At the r2SCAN+SOC level, the (10-10) surface of Mo2HfN3 [No. 182] (8.7 Å film) shows a calculated energy band gap of 0.00 eV.